Computed values

[optB88-vdW on rev-vdW-DF2 geometries] unmodified aluminum (111), ordered monolayer of the amine C4H11N (R-NH2 → RNH2*, R = butyl), 4.15 molecules/nm², 2 per cell (remark: not checked against measurements; noisy by about 0.05 eV): work function of the uncoated surface = 4.21 eV
[optB88-vdW on rev-vdW-DF2 geometries] unmodified platinum (111), ordered monolayer of the phosphonic acid C2H7O3P (R-PO(OH)2 → RPO3H* + ½ H2, R = ethyl), 3.75 molecules/nm², 1 per cell (remark: not checked against measurements; noisy by about 0.05 eV): work function of the uncoated surface = 6.00 eV
[rev-vdW-DF2] unmodified iridium (111), ordered monolayer of the thiol C6H5F9S (R-SH → RS* + ½ H2, R = 1H,1H,2H,2H-perfluorohexyl), 2.62 molecules/nm², 1 per cell (remark: not checked against measurements): work function of the uncoated surface = 5.79 eV
[optB88-vdW on rev-vdW-DF2 geometries] unmodified rhodium (111), ordered monolayer of the phosphonic acid C11H26NO3P (R-PO(OH)2 → RPO3H* + ½ H2, R = 11-aminoundecyl), 4.02 molecules/nm², 1 per cell (remark: not checked against measurements; noisy by about 0.05 eV): work function of the uncoated surface = 5.47 eV